Computed values

crystal  space group  case  functional  remark  result
monoclinic (P21/c) Hf0.5Zr0.5O2 with Ca on 6.25% of the cation sites and compensating vacancies on 3.12% of the O sites  -  clamped to the polar phase's (111) plane at +2% biaxial strain, in its own lowest orientation, one quasi-random Hf15Zr15Ca2O62 cell  r2SCAN+rVV10  -  ρ 7.835 g/cm^3; effective polar optical phonon frequency 336 cm^-1
orthorhombic titanium disilicide (TiSi₂)  Fddd  Fe diffusing by the vacancy mechanism, on Ti's site, paired with a vacancy of Ti, axes a < b < c  optB86b-vdW on r2SCAN geometries  the same calculation in r2SCAN missed its lab check; an upper bound; a lower path may be missing  activation energy of diffusion at a fixed vacancy concentration 3.36 eV
the reaction CH2NH* → CHNH* + H* on Hf/N-terminated HfN(100)  -  -  harmonic transition-state theory on r2SCAN+rVV10//rev-vdW-DF2  the same calculation in rev-vdW-DF2 missed its lab check on barriers; the program warned about an electronic state  log10(kf/s⁻¹) at 200 °C 5.8; log10(kf/s⁻¹) at 300 °C 7.0; log10(kf/s⁻¹) at 400 °C 7.9; log10 of the reverse rate constant in s⁻¹ at 300 °C, per site at unit coverages 7.5; log10 γ at 300 °C, γ = reaction probability per gas-surface collision 0.0
the gas-phase ion-pair formation e⁻ + TiCl4 → TiCl3⁺ + Cl⁻ + e⁻  -  -  ωB97M-V//ωB97X-D3(BJ)  not checked against measurements  thermodynamic energy threshold E_thr at 0 K 9.20 eV
SnEt4 adsorbed on α-cristobalite SiO2(101) with 4.9 single silanols per nm²  -  coverage 0.61 per nm², intact  ωB97M-V//r2SCAN+rVV10  the same calculation in r2SCAN+rVV10 missed its lab check  adsorption energy (negative if bound) -0.73 eV
amorphous In-Ga-Zn oxide (In:Ga:Zn = 2:1:1)  -  O atom (neighbours Zn at 1.96 Å (which has 5 O), Zn at 1.96 Å (4 O), In at 2.18 Å (6 O), In at 2.33 Å (5 O); 2.32 Å from the defect) at interstitial H (charge 0; as H on metal; nearest metals Zn at 1.7 Å, In at 2.1 Å, Zn at 2.6 Å, In at 2.8 Å and In at 3.0 Å)  LAK on r2SCAN geometries  a learned potential made the glass; the structure isn't a minimum in HSE06; this form is never the stable one in HSE06  s-orbital spin population in the atom's PAW sphere 0.004 electrons; p contribution to the atom's net spin in its projector augmented-wave (PAW) sphere 0.141 electrons
Ti on Se's site in free-standing monolayer 2H-WSe2  -  -  r2SCAN+rVV10  a lower bound, as the guest's own compounds aren't counted; not checked against measurements  formation energy of the neutral defect (W-rich, Ti from hcp Ti) 2.03 eV; formation energy of the neutral defect (Se-rich, Ti from hcp Ti) 2.85 eV
CHBrI + I⁺ dissociation channel of the isolated, rearranged CHBrI₂⁺ ion  -  -  ωB97M-V//ωB97X-D3(BJ)  not checked against measurements  dissociation energy D_0 3.02 eV
Al_Ga with an additional F near the a-SiO₂/a-InGaZnO₄ interface, model 2  -  6.4 Å into the amorphous InGaZnO4 from interface 1  r²SCAN  one site in one model; the passivant doesn't stay bonded at the defect; not checked against measurements  energy of reaction for passivation, atoms referenced to F₂ molecules, Fermi energy at midgap of a-InGaZnO₄ (negative = exothermic) -1.94 eV; E_reaction (passivation by HF, −1/2 H₂) at EF = E_midgap of a-InGaZnO₄, negative for exothermic 0.88 eV
wurtzite AlN co-doped with Mg (16.7% of cation sites) and Ti (16.7% of cation sites)  -  (0001) film at +1% biaxial strain, one quasi-random Al32Mg8Ti8N48 cell, single domain  r2SCAN+rVV10  not checked against measurements  elastic constant C11 320 GPa; elastic constant C12 131 GPa; elastic constant C13 120 GPa; elastic constant C33 227 GPa; elastic constant C44 108 GPa
bare W(110) surface  -  reaction Mo(NtBu)2(NMe2)2 → Mo(NtBu)2(NMe2)* + NMe2* (Mo(NtBu)2(NMe2)2 = bis(tert-butylimido)bis(dimethylamido)molybdenum) at a full inhibitor layer of butylphosphonic acid (bound by BuPO3H2 → PC4H10O3* + ½ H2; 5.4 per nm²), less one molecule per cell,, 1.48 nm² cell, gas at 10 Pa  transition-state theory on rev-vdW-DF2//r2SCAN+rVV10  not checked against measurements; from a constrained structure, not a true saddle; its electronic state is in doubt; the final products' energy is unknown; the inhibitors move aside, over an unknown barrier; the reference layer relaxed to a lower form; with estimated vibrations  log10 of net reaction events per site per second at 150 °C, disregarding competing reactions -115.9; log10 of net reaction events per site per second at 250 °C, disregarding competing reactions -95.1; log10 of net reaction events per site per second at 350 °C, disregarding competing reactions -80.8
Ga dangling bond back-bonded to three N atoms near the interface of SiO₂ on the polar faces of GaN  -  0.7 Å into the GaN from interface 1, the Ga face, (0001), of GaN against SiO2, total charge 0, reaction: among the atoms of Ga• + HCl, a step that breaks O-H and forms Ga-Cl  RPBE  one path at one site in one model; a more direct path may be much lower; a doubtful saddle; no saddle lies above both ends; the products have a lower arrangement; not checked against measurements  back-reaction barrier, Eb,rev 0.00 eV
CO⁺ formation from gaseous COBr⁺ by neutral loss of Br  -  -  ωB97M-V//ωB97X-D3(BJ)  not checked against measurements  dissociation energy D_0 5.73 eV
chlorine transfer from adsorbed Al(N(CH₃)₂)Cl to the Al/Co-terminated CoAl(110) surface leaving adsorbed Al(N(CH₃)₂)  -  -  rev-vdW-DF2  -  Al–Cl distance in the transition state, breaking bond 2.63 Å; magnitude of the imaginary vibrational wavenumber at the saddle point, slab kept rigid 81 cm^-1; net charge on the adsorbate at the saddle point (Bader partitioning) 0.28 e; zero-point energy contribution to the forward activation barrier -0.02 eV
isolated neutral Kr–Bi atom pair  -  lowest electronic state found, spin-unrestricted  scalar-relativistic PBE0  unlike r2SCAN's  number of excess majority-spin electrons at a distance of 0.6 Å 3; number of excess majority-spin electrons at a distance of 2.6 Å 1
Si(111) surface with each topmost Si atom bonded to one H atom  -  etch step (*Si)Ge(OH)3 + HCl(g) → *SiH + GeCl(OH)3(g) (HCl breaking the last Ge-Si back bond), 1.15 nm² cell  HSE06-D3(BJ)//r2SCAN+rVV10 with a ωB97M-V cluster correction  not checked against measurements  energy of adsorption before reaction (negative = favourable) -0.37 eV; net energy change from isolated reactants to isolated products -0.04 eV; reaction energy from separated reactants to adsorbed products -0.38 eV; E_des of the gaseous product 0.33 eV
a-GaZnO (Ga:Zn = 5:1)  -  Ga atom (bonded to 5 O; 1.96 Å from the defect) at an O vacancy (charge +2; the missing O was bonded to 2 Ga and 1 Zn; nearest metals Ga at 2.0 Å, Zn at 2.4 Å, Ga at 2.9 Å, Ga at 3.0 Å and Ga at 3.1 Å)  LAK on r2SCAN geometries  such values missed their lab check; a learned potential made the glass; includes a lasting rearrangement of the glass  ⁷¹Ga QCC (C_Q) -14.1 MHz
the gas-phase dissociative ionization e⁻ + MoOCl(NMe2) → MoOCl + NMe2⁺ + 2 e⁻  -  -  r2SCAN-D4//ωB97X-D3(BJ)  not checked against measurements; a ground state's spin is unsure; the ion is taken intact, though it has a lower isomer  thermodynamic energy threshold E_thr at 0 K 11.86 eV
antipolar o-ZrO₂ (100) film (Pbca, freestanding, 6 cation layers thick)  -  indexed on a 10.1 × 5.3 × 5.1 Å cell, with 4 H2O taken up on each face per 27 Å² cell  r2SCAN+rVV10  not checked against measurements  out-of-plane distance between metal-ion layers 1 and 2, numbered from each free surface and averaged over the two 2.318 Å; out-of-plane distance between metal-ion layers 2 and 3, numbered from each free surface and averaged over the two 2.708 Å; out-of-plane distance between metal-ion layers 3 and 4, numbered from each free surface and averaged over the two 2.327 Å
Si₀.₅Ge₀.₅(100)-(2×1), with one F on each dimer atom  -  etch step (*Ge)(*Si)SiF2 + HF(g) → (*Si)SiF3 + *GeH (HF breaking the Si-Ge back bond; once the site has reacted with 1 F2), at a site where one Si atom starts bonded to F at 1.59, F at 1.59, Si at 2.34, Ge at 2.38 Å, 1.22 nm² cell  rev-vdW-DF2//r2SCAN+rVV10  r2SCAN+rVV10 missed its lab check on barriers; one random arrangement of the alloy  E(TS) − E(adsorbed state) 1.40 eV; TS energy relative to separated reactants 0.95 eV; transition-state energy relative to the final state, ETS − EFS 1.81 eV
reaction 3 Rh(CH2CHCH2)3(g) + 2 Si2H6(g) → Rh3Si4(s) + 9 CH3CHCH2(g) + 3/2 H2(g)  -  -  r2SCAN+rVV10//rev-vdW-DF2  this method missed its lab check, putting depositions too far uphill  ZPE-uncorrected reaction energy (electronic energies only) -12.09 eV; ΔG_rxn (200 °C, each gas at 1 bar) -15.99 eV; ΔG_rxn (300 °C, each gas at 1 bar) -16.88 eV; ΔG_rxn (400 °C, each gas at 1 bar) -17.75 eV
tetragonal P4mm PbTiO₃(001) ferroelectric capacitor with V(001) electrodes under short-circuit boundary conditions  -  16 cation planes thick, ending in TiO2 below and PbO above, bcc V strained to fit the film, abrupt single-domain model, polarized toward the top interface  RPBE on r2SCAN+rVV10 geometries  not checked against measurements; the electrode is strained by up to 7.9%; carriers spilled into the film in r2SCAN+rVV10, so barriers and fields reflect a pinned band edge, not the interface  electric field across the film thickness (negative when opposing the polarisation) 0.3 MV/cm
Pca2₁ HfO₂ with 3.12% Sn on the cation sites  -  stress-free, one quasi-random Hf31SnO64 cell, lowest unconstrained path found for polarization reversal in 32 formula units  r2SCAN+rVV10  -  V/N_cation at the transition state 32.84 Å^3; calculated bandgap energy (at the transition state) 4.61 eV
underdense amorphous InGaZnO₄ of density 5.24 g/cm³  -  Ga atom (bonded to 5 O at 1.87 to 1.97 Å), defect-free, quenched sample 1  r²SCAN  such values missed their lab check; a learned potential made the glass  ⁷¹Ga QCC (C_Q) 10.2 MHz; ηQ 0.75